Computed values

Task: estimate the PET-MAD-S 1.6 (machine-learned potential) result for antifluorite Li2Te (+1.5% strain applied along the [001] axis) (remark: without LO-TO splitting).
Answer: maximum zone-center phonon frequency (no LO-TO splitting) 289 cm-1

Task: estimate the r2SCAN+rVV10 result for Pb4SeSTe2 (No. 123).
Answer: heat of formation -0.54 eV atom⁻¹

Q: What does DFT (LDA) give for PbSnSSe (No. 160)?
A: The volume is 25.7 Å3/atom.

Q: What does DFT-PBEsol give for Ru3NiSi4 (No. 146) (constrained to the Co3NiSi4 lattice)?
A: The ⟨dNN⟩ is 2.293 Å and the mean bond length between the Ru site and its 13 nearest neighbours is 2.524 Å.

Q: What does DFT-PBE give for Ba6GaN5 (No. 193)?
A: The elastic constant C44 is 5.35 GPa and the polycrystalline Poisson's ratio ν (Hill average) is 0.383.

Q: What does DFT-PBE give for Pt3Cd3SnSb (Pm) (-2% biaxial strain in the (100) plane)?
A: The length of lattice vector a is 6.840 Å, the unit cell dimension b is 3.713 Å, the unit-cell edge length c is 6.626 Å, the density is 11.48 g/cm^3, the ⟨dNN⟩ is 2.721 Å and the minimum first-shell distance around Sn is 2.630 Å.

Task: estimate the PET-OMat-S (machine-learned potential) result for CuGeP2 (No. 122).
Answer: isotropic shear modulus μ (Hill approximation) 21.03 GPa, Hill Young's modulus EH 58.12 GPa, elastic constant C11 95.17 GPa, elastic constant C12 81.65 GPa, elastic constant C13 70.19 GPa and elastic constant C33 103.1 GPa

Task: estimate the LAK result for HfNiGe (No. 216).
Answer: lowest zone-center optical phonon frequency (negative if imaginary) 190.3 cm-1

Q: What does revPBE give for TiMn2 (No. 194) (+1% isotropic strain within the (0001) plane)?
A: The D(E) averaged from about 0.4 eV below to about 0.4 eV above EF is 1.349 states/eV per atom.

Q: What does DFT-PBEsol give for L12 Ni3In?
A: The lowest zone-center optical phonon frequency (negative if imaginary) is 133.7 cm-1.

Q: What does MACE-MPA-0 (machine-learned potential) give for Na2ZnSiO4 (No. 7) (-2.4% isotropic strain within the (001) plane)?
A: The strain energy Es is 3.644 meV per atom and the mean in-plane stress σ∥ (positive = tensile) is -1.784 GPa.

Task: estimate the DFT-r2SCAN result for NbN (No. 225) (remark: doubtful).
Answer: average electron speed at the Fermi level 8.488 10⁵ m/s